Calculated properties

When NiTiGe half-Heusler (temperature: 300) is calculated with Boltzmann equation in r2SCAN, the average lattice thermal conductivity at 300 K (r2SCAN) is 26.0 W/(m K).
When PbFCl-type strontium chlorofluoride is calculated with Boltzmann equation in r2SCAN, the average lattice thermal conductivity at 300 K (r2SCAN) is 3.26 W/(m K).
We ran Boltzmann equation in r2SCAN on ScZnON in P3m1 (temperature: 300) and found that its average lattice thermal conductivity at 300 K (r2SCAN) is 15.7 W/(m K), its κ_lat along the lowest-conductivity axis (T = 300 K, BTE, r²SCAN) is 13.98 W/(m K), its κph anisotropy ratio (max/min, 300 K, r2SCAN-BTE) is 1.18, its mean ratio of phonon line width to phonon frequency at 300 K (DFT-BTE, r2SCAN) is 2.0 % and its wave-like tunneling fraction of the lattice thermal conductivity at 300 K from the Boltzmann transport equation with r2SCAN is 1 %.
When LaAlO3 (R-3c) is measured, the thermal conductivity is 0.32 W/(cm K), or 32 W/(m K) (single crystal, substrate at superconducting YBCO bolometer operating temperature). We ran Boltzmann equation in r2SCAN on LAO (LaAlO₃) in Imma (temperature: 300) and found that its average lattice thermal conductivity at 300 K (r2SCAN) is 10.6 W/(m K).
When RhZn₃CuO₅ in P3m1 (temperature: 300) is calculated with Boltzmann equation in r2SCAN, the average lattice thermal conductivity at 300 K (r2SCAN) is 23.9 W/(m K), the κ_lat along the lowest-conductivity axis (T = 300 K, BTE, r²SCAN) is 10.28 W/(m K), the κph anisotropy ratio (max/min, 300 K, r2SCAN-BTE) is 2.99, the mean ratio of phonon line width to phonon frequency at 300 K (DFT-BTE, r2SCAN) is 0.7 % and the wave-like tunneling fraction of the lattice thermal conductivity at 300 K from the Boltzmann transport equation with r2SCAN is 1 %.
In the lab, ZnS (F-43m) shows a thermal conductivity of 0.26 W/(cm K) (zincblende, 300 K). We ran Boltzmann equation in r2SCAN on zinc-blende ZnS in F4̄3m (temperature: 300) and found that its average lattice thermal conductivity at 300 K (r2SCAN) is 35.9 W/(m K), its κ_lat along the lowest-conductivity axis (T = 300 K, BTE, r²SCAN) is 35.90 W/(m K), its κph anisotropy ratio (max/min, 300 K, r2SCAN-BTE) is 1.00, its mean ratio of phonon line width to phonon frequency at 300 K (DFT-BTE, r2SCAN) is 1.8 % and its wave-like tunneling fraction of the lattice thermal conductivity at 300 K from the Boltzmann transport equation with r2SCAN is 1 %.
When scheelite-type potassium perrhenate (temperature: 300) is calculated with Boltzmann equation in r2SCAN, the average lattice thermal conductivity at 300 K (r2SCAN) is 0.96 W/(m K).
When BePdS2 in P-4m2 (temperature: 300) is calculated with Boltzmann equation in r2SCAN, the average lattice thermal conductivity at 300 K (r2SCAN) is 36.1 W/(m K).